First-principles data

Calculations on MgZnSe2 [R-3m, no. 166] with PW91 yield an electron band mass of 0.21 m_e.
With GLLB-SC, we obtain for antifluorite Li2Te [Fm-3m, no. 225] (uniaxial strain ε = +2.4% along [111]) an electron band mass of 0.37 m_e.